First-principles data

With ωB97M-V//ωB97X-D3(BJ), we obtain for the gas-phase protolysis Ti(N(CH3)2)2Cl2 + N2H4 → Ti(N(CH3)2)2(NH2NH)Cl + HCl (remark: this method missed its lab check on activation energies; DFT didn't confirm the whole path) a relative enthalpy ΔH of the singlet TS in step 1 of 2 at 298 K (separated reactants as zero) of 7.5 kJ mol⁻¹.
Calculations on an In atom (bonded to 6 O; to 5 O without the defect; 2.92 Å from the defect) at interstitial H (charge -1; as a hydroxyl; nearest metals In at 2.6 Å, In at 2.6 Å, In at 2.7 Å, Zn at 2.9 Å and In at 2.9 Å) in amorphous indium-zinc oxide (5:1 In:Zn) with r²SCAN (remark: not checked against measurements; a learned potential made the glass; it may ionize in a larger cell; metals trap two of the electrons, and in HSE06 such forms are almost never as stable as charge +1; includes a lasting rearrangement of the glass; without the cell's charged background, about 0.2 eV higher per unit of positive charge; with the core hole its sign may differ) yield an initial-state In 1s core-level shift (CLS) from the mean In binding energy in the defect-free film of 0.60 eV and an In 1s binding energy shift in the initial-state approximation, relative to the same atom without the defect of 0.08 eV.
With CCSD(T) with measured sublimation enthalpies and rev-vdW-DF2's formation energy of the solid, we obtain for the deposition reaction RhCl(CO)2 + 2 Al(CH3)3 → RhAl + Al(CH3)2Cl + 2 CO + 4 CH3 (solid RhAl, all other species gaseous) an enthalpy of reaction at 298 K of 2.97 eV.
Calculations on mercury incorporated on the germanium sublattice in tetragonal GeO2 (charge -1, spin 1/2, about D2h symmetry) with r2SCAN on HSE06 geometries yield a total spin population on the Ge atoms of -0.01 electrons, a total spin population on the Hg atoms of 0.30 electrons and a total spin population on the O atoms of 0.71 electrons.
With PBEsol ΔSCF on r2SCAN+rVV10 geometries, we obtain for a surface As atom (bonded to Ga, and to N of the adsorbate; 0.1 Å above the adsorbate-free surface's top heavy atom) beside reacted NF3 (split into FN (on As and Ga) and 2 × F (on Ga)) on bare GaAs(110) surface (coverage 0.74 per nm²) (remark: its lab check passed, but had no case like this; other products may be lower; less sure, as electrons probably drifted into a level that the hole pulls down) an As 3d5/2 core-level shift with respect to the substrate line of 0.68 eV.
With HSE06, we obtain for interstitial O near the interface of amorphous HfO2 on amorphous InGaZnO4 (5.9 Å into the amorphous InGaZnO4 from interface 2, bonded to 1 In + 1 O + 1 Zn at charge 0, bonded to 1 Ga + 1 In + 1 Zn at charge -2) (remark: one site in one model) a net spin polarization N↑ − N↓ in charge state 0 of 0.00 μ_B, a shortest bond length of the O atom, to O, charge state 0 of 1.431 angstrom and an IAO-based partial atomic charge on O at total charge 0 of -0.58 e.
With HSE06 ΔSCF on r2SCAN+rVV10 geometries, we obtain for an N atom (bonded to 2 H and N, and to Ge of the surface) of intact adsorbed N2H4 on adsorbate-free Ge(100) with buckled Ge-Ge dimers in a p(2×2) arrangement (coverage 0.78 per nm²) (remark: not checked against measurements) a N 1s XPS chemical shift referenced to the N atom bonded to N and 2 H in the free N2H4 molecule of 0.48 eV.
With HSE06 on r2SCAN geometries, we obtain for an O atom (bonded to 3 In; 4.00 Å from the defect) at interstitial H (charge +1; as a hydroxyl; nearest metals Ga at 2.4 Å, In at 2.6 Å, In at 2.7 Å, In at 2.8 Å and In at 3.1 Å) in amorphous In-Ga oxide (In:Ga = 3:1) (remark: such values missed their lab check; a learned potential made the glass) a nuclear quadrupole coupling constant C_Q of ¹⁷O of 6.98 MHz.
With rev-vdW-DF2, we obtain for the band of the Si-O stretch of OH bonded to Hf and Si (one mode per cell) at the reacting site before the step O-H* + O-HfBr3* → (O)2HfBr2* + HBr (earlier: HfBr4 binds at O-H and loses Br as HBr) on a-SiO2 terminated by OH at an areal density of 4.1 nm⁻² (1.5 nm² cell) (remark: such values missed their lab check in r2SCAN+rVV10; one small patch, and a learned potential made the glass) a ν̃_harm of 818 cm-1.
Calculations on the adsorbed product of the step AlMe2* → AlMe* + Me* (earlier: AlMe3 monomer dissociates at its bond to Me) on adsorbate-free Al(111) (coverage 0.91 per nm²) with r2SCAN on r2SCAN+rVV10 geometries (remark: the product may have lower forms) yield a work function of the adsorbate-covered surface of 4.11 eV.
Calculations on interstitial O near the interface of amorphous Al2O3 on amorphous InGaZn4O7 (0.1 Å into the amorphous Al2O3 from interface 1, bonded to 2 O at charge +2, bonded to 2 Al + 3 Zn at charge -2) with HSE06 (remark: one site in one model; its depth differs with its charge) yield a net spin polarization N↑ − N↓ in charge state +1 of 1 μ_B, a shortest bond length of the O atom, to O, charge state +1 of 1.306 angstrom, an IAO-based partial atomic charge on O at total charge +1 of -0.40 e and a largest local magnetic moment by Hirshfeld analysis, on O, charge state +1 of 0.48 μ_B.
With HISS, we obtain for O_i near the a-ZrO2/a-Al2O3 interface (5.3 Å into the amorphous ZrO2 from interface 1, bonded to 1 O + 2 Zr at charge +2, bonded to 3 Zr at charge -2) (remark: one site in one model; the defect moves or rebonds away from this site; the same calculation in HSE06 missed its lab check) a +2/+1 CTL referenced to the VBM of amorphous ZrO2 of 1.11 eV.
Calculations on the encounter complex of MoCl4 and Cl2 en route to the oxidative-addition product MoCl6 in the gas phase (triplet) with PW6B95-D3(BJ)//ωB97X-D3(BJ) (remark: not checked against measurements) yield a ΔH(298 K) relative to separated reactants of -13.4 kJ mol⁻¹.
Calculations on gaseous Ti(tBu)(OMe)3 (name: (tert-butyl)trimethoxotitanium) with G0W0@ωB97X-D3(BJ)//ωB97X-D3(BJ) (remark: not checked against measurements) yield an EB of occupied level 7 (numbered from the HOMO, degenerate levels grouped) of 13.3 eV, an EB of occupied level 8 (numbered from the HOMO, degenerate levels grouped) of 14.6 eV, an EB of occupied level 9 (numbered from the HOMO, degenerate levels grouped) of 14.8 eV, an EB of occupied level 10 (numbered from the HOMO, degenerate levels grouped) of 15.0 eV, an EB of occupied level 11 (numbered from the HOMO, degenerate levels grouped) of 15.1 eV and an EB of occupied level 12 (numbered from the HOMO, degenerate levels grouped) of 15.3 eV.
Calculations on cadmium incorporated on the gallium sublattice neighboring germanium incorporated on the gallium sublattice in Ga1 N1 (charge +1, spin 1/2, about C1 symmetry, nucleus: Ga with 4 N at 1.92 to 1.97 Å, 1.94 Å from the atom with the most spin) with r2SCAN on HSE06 geometries yield a CQ(⁶⁹Ga) of -13.0 MHz and a local spin population from Voronoi analysis of -0.004 electrons.
Calculations on the band of the Sn-Cl stretch of Cl bonded to Sn (one mode per cell) at the reacting site after the step MoO2Cl2 → MoO2Cl* + Cl* on bare rutile-type SnO2(110) (1.3 nm² cell) with r2SCAN+rVV10 (remark: such values missed their lab check in r2SCAN+rVV10; the product may have lower forms; less sure, as it couples to atoms that were held) yield a ν̃_harm of 353 cm-1.